Q: What does r2SCAN+rVV10 give for the reaction Al(CH3)3(g) + NH2* → NH(Al(CH3)2)* + CH4(g) (exchange with a surface group; the two bonds swap partners) at a surface Ga atom on otherwise clean GaN(10-10) (a neighbouring N bears H, 1.32 nm² cell) (remark: not checked against measurements)?
A: The reactant adsorption energy (negative if bound) is -2.34 eV, the energy change on going from the separated reactants to the separated products is -1.90 eV, the pre-desorption reaction energy, from separated reactants to adsorbed products is -2.00 eV and the E_des (product) is 0.10 eV.